formula & system & method & remark & result \\
\hline
gaseous Rh(Me-amd)(cod)⁻ & doublet, anion of: (1,5-cyclooctadiene)(N,N'-dimethylacetamidinato)rhodium & ωB97X-D3(BJ) & the ion is at best metastable & Hirshfeld atomic charge of Rh 0.33 e; Hirshfeld charge on the N,N'-dimethylacetamidinato ligand -0.53 e; Hirshfeld charge on the 1,5-cyclooctadiene ligand -0.79 e; Hirshfeld spin population on the Rh atom 0.62; Hirshfeld spin population on the N,N'-dimethylacetamidinato ligand 0.09; Hirshfeld spin population on the 1,5-cyclooctadiene ligand 0.29 \\
gaseous Rh(Me-amd)(cod)⁺ & doublet, cation of: (1,5-cyclooctadiene)(N,N'-dimethylacetamidinato)rhodium & ωB97X-D3(BJ) & - & Hirshfeld atomic charge of Rh 0.48 e; Hirshfeld charge on the N,N'-dimethylacetamidinato ligand 0.18 e; Hirshfeld charge on the 1,5-cyclooctadiene ligand 0.33 e; Hirshfeld spin population on the Rh atom 0.69; Hirshfeld spin population on the N,N'-dimethylacetamidinato ligand 0.29; Hirshfeld spin population on the 1,5-cyclooctadiene ligand 0.02 \\
gaseous RhF6 & name: rhodium hexafluoride & ωB97X-D3(BJ) & - & Hirshfeld atomic charge of Rh 1.05 e; Hirshfeld partial charge on each fluorine atom -0.17 e; Hirshfeld spin population on the Rh atom 1.76; Hirshfeld spin density on each fluorine atom 0.21 \\
gaseous RhHF2 & name: difluorohydridorhodium & ωB97X-D3(BJ) & - & Hirshfeld atomic charge of Rh 0.60 e; Hirshfeld atomic charge of H 0.00 e; Hirshfeld partial charge on each fluorine atom -0.30 e; Hirshfeld spin population on the Rh atom 1.65; Hirshfeld spin population on the H atom -0.01; lowest Hirshfeld spin population on a single F atom 0.17 \\
gaseous Rh(Me-amd)⁺ & doublet, cation of: (N,N'-dimethylacetamidinato)rhodium & ωB97X-D3(BJ) & - & Hirshfeld atomic charge of Rh 0.62 e; Hirshfeld charge on the N,N'-dimethylacetamidinato ligand 0.38 e; Hirshfeld spin population on the Rh atom 0.80; Hirshfeld spin population on the N,N'-dimethylacetamidinato ligand 0.21 \\
gaseous RhCp(CO)(OH2) & name: aqua(carbonyl)(cyclopentadienyl)rhodium & ωB97X-D3(BJ) & - & Hirshfeld atomic charge of Rh 0.16 e; Hirshfeld (stockholder) charge of coordinated cyclopentadienyl -0.15 e; net Hirshfeld charge on coordinated CO -0.18 e; Hirshfeld charge on the aqua ligand 0.18 e \\
gaseous RhMe(CO)⁺ & doublet, cation of: carbonyl(methyl)rhodium & ωB97X-D3(BJ) & - & Hirshfeld atomic charge of Rh 0.71 e; methyl ligand charge (Hirshfeld) 0.11 e; net Hirshfeld charge on coordinated CO 0.18 e; Hirshfeld spin population on the Rh atom 0.99; Hirshfeld spin population of the methyl group -0.02; Hirshfeld spin population on the carbonyl ligand 0.03 \\
gaseous Rh(C5Me5)(CO)2⁺ & doublet, cation of: dicarbonyl(pentamethylcyclopentadienyl)rhodium & ωB97X-D3(BJ) & - & Hirshfeld atomic charge of Rh 0.32 e; Hirshfeld charge on the pentamethylcyclopentadienyl ligand 0.51 e; stockholder (Hirshfeld) charge on each carbon monoxide ligand 0.08 e; Hirshfeld spin population on the Rh atom 0.43; Hirshfeld spin population on the pentamethylcyclopentadienyl ligand 0.42; Hirshfeld spin population on each CO ligand 0.07 \\
gaseous Rh(hfac)(cod)⁺ & doublet, cation of: (1,5-cyclooctadiene)(hexafluoroacetylacetonato)rhodium & ωB97X-D3(BJ) & - & Hirshfeld atomic charge of Rh 0.60 e; Hirshfeld charge on the hexafluoroacetylacetonato ligand -0.13 e; Hirshfeld charge on the 1,5-cyclooctadiene ligand 0.53 e; Hirshfeld spin population on the Rh atom 0.95; Hirshfeld spin population on the hexafluoroacetylacetonato ligand 0.03; Hirshfeld spin population on the 1,5-cyclooctadiene ligand 0.02 \\
gaseous RhCp(CNMe) & name: (cyclopentadienyl)(methyl isocyanide)rhodium & ωB97X-D3(BJ) & a ground state's spin is unsure & Hirshfeld atomic charge of Rh 0.15 e; Hirshfeld (stockholder) charge of coordinated cyclopentadienyl -0.22 e; Hirshfeld charge on the methyl isocyanide ligand 0.07 e; Hirshfeld spin population on the Rh atom 1.52; Cp spin population (Hirshfeld) 0.36; Hirshfeld spin population on the methyl isocyanide ligand 0.12 \\
gaseous RhMeCl⁻ & triplet, anion of: chloro(methyl)rhodium & ωB97X-D3(BJ) & - & Hirshfeld atomic charge of Rh -0.02 e; methyl ligand charge (Hirshfeld) -0.44 e; Hirshfeld atomic charge of Cl -0.55 e; Hirshfeld spin population on the Rh atom 1.87; Hirshfeld spin population of the methyl group 0.06; Hirshfeld spin population on the Cl atom 0.07 \\
gaseous Rh(C5Me5) & name: (pentamethylcyclopentadienyl)rhodium & ωB97X-D3(BJ) & - & Hirshfeld atomic charge of Rh 0.20 e; Hirshfeld charge on the pentamethylcyclopentadienyl ligand -0.20 e; Hirshfeld spin population on the Rh atom 1.53; Hirshfeld spin population on the pentamethylcyclopentadienyl ligand 0.47 \\
gaseous Rh(NMe2)⁻ & doublet, anion of: (dimethylamido)rhodium & ωB97X-D3(BJ) & - & Hirshfeld atomic charge of Rh -0.47 e; dimethylamido ligand charge (Hirshfeld) -0.53 e; Hirshfeld spin population on the Rh atom 0.93; Hirshfeld α − β electron population of the N(CH₃)₂ fragment 0.07 \\
gaseous Rh(hfac)(CO)2⁻ & doublet, anion of: dicarbonyl(hexafluoroacetylacetonato)rhodium & ωB97X-D3(BJ) & - & Hirshfeld atomic charge of Rh 0.30 e; Hirshfeld charge on the hexafluoroacetylacetonato ligand -1.11 e; stockholder (Hirshfeld) charge on each carbon monoxide ligand -0.09 e; Hirshfeld spin population on the Rh atom 0.01; Hirshfeld spin population on the hexafluoroacetylacetonato ligand 0.99; Hirshfeld spin population on each CO ligand 0.00 \\